Simulation summary

Ba4Sn2As5 (P2/m)
functional: DFT (PBEsol)
mean atomic volume: 30 Å3/atom

trigonal Ag2NaSe2Tl (No. 164)
functional: PET-OMat-S (machine-learned potential)
single-crystal elastic constant C44: 10.44 GPa
ν (Hill average): 0.323
longitudinal sound speed in the polycrystalline material: 2.683 km/s
transverse acoustic velocity v_T in polycrystalline form: 1.372 km/s
Debye temperature from elastic constants: 155.9 K